We ran r2SCAN on Cl at the symmetric Σ9 (221)[1-10] tilt GB in Ir (fcc) (taking the place of iridium atoms, 4.51 solute atoms per square nanometre) (remark: the solute changed the boundary's structure) and found that its shortest Cl-Ir contact is 2.33 Å, its nearest-neighbour Cl–Cl spacing (minimum) is 2.72 Å, its chlorine solute charge by Bader partitioning is -0.36 e and its Δδn (normal expansion, relative to clean GB) is 0.10 Å.